Simulation summary

With RPBE ΔSCF on r²SCAN+rVV10 geometries, we obtain for a Cl atom (bonded to Si; one of 2 alike) of intact adsorbed SiCl2 on clean RuAl(110) surface (adsorbate coverage of 1.00 per nm²) (remark: its lab check passed, but had no case like this; at best metastable, as a reacted form is lower) an E_B(Cl 2p3/2) (E_F = 0, calibrated to one experimental line) of 198.46 eV.
With r²SCAN ΔSCF on r²SCAN+rVV10 geometries, we obtain for a Cl atom (in Cl5Si2; bonded to Si; one of 4 alike) of reacted Si2Cl6 (split into Cl5Si2 (on O and Zn) and Cl (on Ga)) on bare a-InGaZnO4 surface (adsorbate coverage of 0.86 per nm²) (remark: its lab check passed, but had no case like this; one small patch, and a learned potential made the glass; other products may be lower) a Cl 2p3/2 binding energy (referenced to the vacuum level of the adsorbate-free surface, calibrated to one measured line) of 205.68 eV.